Simulation summary

| Formula | Symmetry | System | Theory | Computed E_g [eV] |
|---|---|---|---|---|
| K2SbNbO6 | Pmm2 | - | HSE06@PBE | 2.4 |
| W3MoO12 | I4mm | uniaxial ε_[001] = +1.6%, ε_⊥ = 0 | HSE06@PBE | 2.0 |